Simulation summary

formula & space group & theory & result & experimental value \\
\hline
Ac2(CN2)S2 & C2/m, #12 & DFT-HSE06 & computed minimum direct band gap 4.32 eV; computed band-gap energy (incl. SOC) 4.07 eV; computed SOC-corrected minimum direct gap 4.30 eV & - \\
Mg2CdCl6 & C2/m & r2SCAN+rVV10 & conduction-band mass along the layers 0.52 m_e; electron DOS effective mass 0.54 m_e; effective conduction band density of states (300 K) 1e+19 cm^-3; energy separation to the next conduction band 1.91 eV; hole effective mass mh* 2.4 m_e; intralayer hole effective mass 3.2 m_e & - \\
Sr2Pd5As2 & P4/mmm, #123 & DFT-r2SCAN & partial DOS of Sr 4d states at EF per eV and Sr atom 0.22; partial DOS of Pd 4d states at EF per eV and Pd atom 0.27; partial DOS of As 4s states at EF per eV and As atom 0.064; partial DOS of As 4p states at EF per eV and As atom 0.49 & - \\
xenotime TmPO4 & - & r2SCAN shifted to the HSE06 gap & refractive index at 589 nm (E ⊥ c) 1.72; RI at 589 nm (along c) 1.79 & refractive index = 1.678 (at 589 nm, in the basal plane), refractive index = 1.849 (at 589 nm, along c) \\